Calculated properties

Within ωB97M-V/C-PCM//B3LYP-D4, the splitting of the Si–Br bond in Si(SiH3)3–Br (a cluster mimicking Si after halogen-based etching) on reaction with HF under aqueous conditions (4 additional explicit H₂O, etchant at 1 mol L⁻¹, associative reaction path) (remark: this method missed its lab check; rough, as its top isn't a saddle) is found to have a maximum Gibbs energy rise from the reactants or any minimum to a later transition state at 25 °C of 36.8 kJ/mol and a base-10 logarithm of the per-bond Eyring rate in s⁻¹ at 25 °C and an etchant concentration of 1 mol L⁻¹ of 6.4.

aqueous germanium–hydrogen bond oxidation in the GeH(SiH3)2–H cluster model of SiGe with ClO⁻ as the oxidizing agent (single-step oxidation in 1 M etchant, 3 extra water molecules treated explicitly) was studied in PBE0-D3(BJ)/SMD//B3LYP-D4 (remark: this method missed its lab check; B3LYP-D4 and ωB97M-V disagree, so the saddle may be misplaced; only the oxidant's O transfer was searched, and its Cl transfer may be much faster; ωB97M-V's barriers for Ge and SiGe are far above those from measured etch rates), where its maximum Gibbs energy rise from the reactants or any minimum to a later transition state at 25 °C equals 102.0 kJ/mol and its base-10 logarithm of the per-bond Eyring rate in s⁻¹ at 25 °C and an etchant concentration of 1 mol L⁻¹ equals -5.1.

the hydrolytic cleavage of the Si-C bond in aqueous Si(CH3)(OH)2-CH3 (a cluster representing a low-k OSG dielectric) (direct mechanism in pure water, no adduct, 3 extra explicit H2O, alternative to the lowest-energy path found) was studied in PBE0-D3(BJ)/SMD//B3LYP-D4 (remark: this method missed its lab check), where its maximum Gibbs energy rise from the reactants or any minimum to a later transition state at 25 °C equals 209.5 kJ/mol.

the aqueous cleavage of the Ge-H bond of Ge(SiH3)3-H (a cluster model of SiGe) by acid hydrolysis with H3O⁺ (3 further explicit waters, etchant at 1 mol/L, direct path with no adduct) was studied in r2SCAN-D4/SMD//B3LYP-D4 (remark: this method missed its lab check; ωB97M-V's barriers for Ge and SiGe are far above those from measured etch rates), where its maximum Gibbs energy rise from the reactants or any minimum to a later transition state at 25 °C equals 142.3 kJ/mol and its base-10 logarithm of the per-bond Eyring rate in s⁻¹ at 25 °C and an etchant concentration of 1 mol L⁻¹ equals -12.1.

aqueous W–N bond cleavage by H2O in WO2(OH)-NHWO2OH (oxidized W nitride surface cluster) (microsolvated by 3 additional waters, hydrolysis in pure water) was studied in PBE0-D3(BJ)/SMD//B3LYP-D4 (remark: this method missed its lab check; the metal has fewer neighbors than in many solids, so may react far more easily than its film; the metal may hold too few waters; ωB97M-V's barriers on metals are below measured ones; forms with a further bridge, which can be much lower, were left out), where its maximum Gibbs energy rise from the reactants or any minimum to a later transition state at 25 °C equals 22.8 kJ/mol and its log10 of the reaction rate per bond in 1/s from the Eyring equation for pure water at 25 °C equals 8.8.

Within ωB97M-V/SMD//B3LYP-D4, the breaking of the Si-O bond in a cluster model of SiO2, Si(OH)2F-OSiH3, on reaction with H3PO4 in the aqueous phase (explicit solvation by 4 further H2O, 1 mol dm⁻³ etchant, associative mechanism as an alternative to the lowest route found) (remark: this method missed its lab check) is found to have a maximum Gibbs energy rise from the reactants or any minimum to a later transition state at 25 °C of 66.2 kJ/mol.

Within r2SCAN-D4/SMD//B3LYP-D4, the aqueous oxidation of the In-P bond of In(OH)2(H2O)-PH2 (a cluster model of InP) by H2O2 (4 further explicit waters, etchant at 1 mol/L, an alternative to the lowest path found, multistep oxidation) (remark: this method missed its lab check; the metal has fewer neighbors than in many solids, so may react far more easily than its film; the metal may hold too few waters; ωB97M-V's barriers on metals are below measured ones) is found to have a maximum Gibbs energy rise from the reactants or any minimum to a later transition state at 25 °C of 69.0 kJ/mol.

Within LC-ωPBE-D3(BJ)/SMD//B3LYP-D4, the aqueous cleavage of the Si-N bond of Si(CH3)3-NHSiH3 (a cluster model of SiCN) by HF2⁻ with NH4⁺ (3 further explicit waters, etchant at 1 mol/L, its parts already together, direct path with no adduct) (remark: this method missed its lab check; ωB97M-V's Si-N barriers are far below those from measured etch rates) is found to have a maximum Gibbs energy rise from the reactants or any minimum to a later transition state at 25 °C of 60.0 kJ/mol and a log10 k (Eyring, per bond, k in s⁻¹, 25 °C, 1 M preassociated etchant) of 2.3.

Within PBE0-D3(BJ)/SMD//B3LYP-D4, germanium-silicon bond oxidation by an aqueous etchant of H2O2 plus NH3 in the GeH(SiH3)(OH)-SiH3 cluster used to model SiGe (stepwise oxidation mechanism, with 3 additional explicit waters, etchant as a preformed complex at 1 M) (remark: this method missed its lab check; ωB97M-V's barriers for Ge and SiGe are far above those from measured etch rates) is found to have a maximum Gibbs energy rise from the reactants or any minimum to a later transition state at 25 °C of 59.0 kJ/mol and a log10 k (Eyring, per bond, k in s⁻¹, 25 °C, 1 M preassociated etchant) of 2.5.

HF/H3PO4 attack on the Si–O bond of Si(NH2)(OH)2–OSiH3 (SiON cluster model) in water (explicit solvation by 3 extra waters, 1 molar etchant in preassociated form, associative channel, distinct from the lowest channel identified) was studied in ωB97M-V/C-PCM//B3LYP-D4 (remark: this method missed its lab check), where its maximum Gibbs energy rise from the reactants or any minimum to a later transition state at 25 °C equals 73.2 kJ/mol.

the aqueous cleavage of the Si-O bond of Si-OH at a corner of the cube Si8O12, whose other corners bear H (a cluster model of SiO2) by OH⁻ (3 additional explicit H₂O, etchant at 1 mol L⁻¹, associative reaction path) was studied in LC-ωPBE-D3(BJ)/SMD//B3LYP-D4 (remark: this method missed its lab check), where its maximum Gibbs energy rise from the reactants or any minimum to a later transition state at 25 °C equals 67.8 kJ/mol and its base-10 logarithm of the per-bond Eyring rate in s⁻¹ at 25 °C and an etchant concentration of 1 mol L⁻¹ equals 0.9.

Si(SiH3)F2-H + H2O (aqueous Si–H cleavage, H3PO4-assisted, Si cluster model) (3 additional explicit H₂O, etchant at 1 mol L⁻¹, associative reaction path) was studied in ωB97M-V/C-PCM//B3LYP-D4 (remark: this method missed its lab check), where its maximum Gibbs energy rise from the reactants or any minimum to a later transition state at 25 °C equals 71.8 kJ/mol and its base-10 logarithm of the per-bond Eyring rate in s⁻¹ at 25 °C and an etchant concentration of 1 mol L⁻¹ equals 0.2.

Within ωB97M-V/C-PCM//B3LYP-D4, silicon-germanium bond oxidation by an aqueous etchant of H2O2 plus HF in the Si(OH)3-GeH3 cluster used to model SiGe (stepwise oxidation mechanism, with 3 additional explicit waters, etchant as a preformed complex at 1 M) (remark: this method missed its lab check; ωB97M-V's barriers for Ge and SiGe are far above those from measured etch rates) is found to have a maximum Gibbs energy rise from the reactants or any minimum to a later transition state at 25 °C of 104.5 kJ/mol and a log10 k (Eyring, per bond, k in s⁻¹, 25 °C, 1 M preassociated etchant) of -5.5.

Within LC-ωPBE-D3(BJ)/SMD//B3LYP-D4, the oxidation of the Si–Ge bond in SiGe (modeled as a Si(GeH3)2(OH)-GeH3 cluster) by H2O2 together with F⁻ in aqueous solution (3 extra explicit water molecules, etchant 1 M with components pre-complexed, non-lowest alternative, multi-step oxidation) (remark: this method missed its lab check; rough, as a constrained structure stands in for a saddle; ωB97M-V's barriers for Ge and SiGe are far above those from measured etch rates) is found to have a maximum Gibbs energy rise from the reactants or any minimum to a later transition state at 25 °C of 121.5 kJ/mol.

Within r2SCAN-D4/SMD//B3LYP-D4, the aqueous cleavage of the Si-Cl bond of SiCl2(OH)-Cl by water (helped by HF) (3 further explicit waters, etchant at 1 mol/L, an alternative to the lowest path found, associative path) (remark: this method missed its lab check) is found to have a maximum Gibbs energy rise from the reactants or any minimum to a later transition state at 25 °C of 50.2 kJ/mol.

Within ωB97M-V/SMD//B3LYP-D4, the aqueous oxidation of the Si-H bond of SiH(SiH3)2-H (a cluster model of silicon) by H2O2 (2 further explicit waters, etchant at 1 mol/L, multistep oxidation) (remark: this method missed its lab check) is found to have a maximum Gibbs energy rise from the reactants or any minimum to a later transition state at 25 °C of 142.3 kJ/mol, a base-10 logarithm of the per-bond Eyring rate in s⁻¹ at 25 °C and an etchant concentration of 1 mol L⁻¹ of -12.1 and a log k_2 (Eyring, per bond, k_2 in M⁻¹ s⁻¹, 25 °C, infinite dilution) of -12.1.